compound	symmetry	theory	density [g/cm³]	energy above competing phases [meV/atom]	cohesive energy [eV/atom]
monoclinic AgOF	P2₁/c, No. 14	r²SCAN	5.91	214	2.76